Computed values

When titanium on the indium site (Ti(In)) in InAl7N8 (Cm) (an ordered alloy) is calculated with DFT (r2SCAN), the number of unpaired electrons in the +1 charge state is 0.0 and the number of unpaired electrons in the 0 charge state is 1.
We ran DFT (r2SCAN) on tantalum on the zirconium site (Ta(Zr)) in ferroelectric orthorhombic ZrO2 (remark: the spin is unsure) and found that its number of unpaired electrons in the +1 charge state is 0.0, its number of unpaired electrons in the 0 charge state is 1, its number of unpaired electrons in the -1 charge state is 2, its Ta site-projected magnetic moment inside the PAW augmentation sphere, defect charge 0 is 0.57 Bohr magnetons and its Ta site-projected magnetic moment inside the PAW augmentation sphere, defect charge -1 is 1.09 Bohr magnetons.